According to DFT (PBEsol), the (10-10) facet of PdAuSb2 [P-3m1] (14.7 Å thick film) has a density of states within about 0.2 eV of the Fermi level of 0.460 states/eV per atom.

According to rVV10, molybdenum incorporated on the niobium sublattice in PdNb2S6 [C2/m] (1 of 6 replaced) has a density of states within about 0.4 eV of the Fermi level of 0.217 states/eV per atom.

At the DFT (PBEsol) level, the (010) facet of Rh5Al [Cmmm] (11.4 Å thick film) shows a density of states within about 0.2 eV of the Fermi level of 1.180 states/eV per atom.

At the DFT (r2SCAN) level, a (101) thin film of Nb8Ru (slab thickness ca. 9 Å, Miller indices {310} in the underlying cubic lattice, Hf substitution at the outermost Nb positions) shows a work function of 3.42 eV.

According to GW (G0W0@r²SCAN), PtPbBi6I12 [R-3] has a theoretical widest gap near the Fermi level of 1.943 eV and a theoretical gap between filled and empty levels of 1.943 eV.

According to mBEEF, a neutral Ga vacancy (11-fold site) in Rh3Ga4 [R-3m] (28-atom cell) has a density of states within about 0.4 eV of the Fermi level of 0.435 states/eV per atom.

According to DFT (PBEsol), Al2Te5 [I4/m] has an elastic constant C33 of 68.43 GPa, an elastic constant C44 of 17.82 GPa, a Poisson's ratio (Hill average) of 0.163, a longitudinal speed of sound in a polycrystal of 2.991 km/s, a transverse speed of sound in a polycrystal of 1.899 km/s and an elastic Debye temperature of 199.0 K.

According to rev-vdW-DF2, H substituting for N (next to 3 Hf and 3 Zr) in Hf2ZrN2 [R3m] (1 in 14) has a density of states within about 0.4 eV of the Fermi level of 0.453 states/eV per atom.

At the GAM level, Ti2FeCoSb2 [I-42d] (remark: doubtful: it includes the strain energy of another functional's geometry) shows a formation energy of -0.05 eV/atom.

According to DFT (r2SCAN), Li substituting for Ag (10-fold site) in SrAg8Ga4 [P-1] (1 in 16) has a lattice constant a of 5.276 Å, a lattice constant b of 7.184 Å, a lattice constant c of 7.184 Å, a mean distance from the doped site to its 10 nearest neighbours of 2.806 Å and a change in volume per atom of -0.597 %.

At the r²SCAN+rVV10 level, the (100) facet of NiCu3 [I4/mmm] (7.1 Å thick film) (remark: doubtful) shows a density of states within about 0.2 eV of the Fermi level of 0.444 states/eV per atom.

According to MEAM (force field), the (100) facet of Fe5Co3 [I4/mmm] (5.9 Å thick film) has a surface energy of 2.44 J/m2.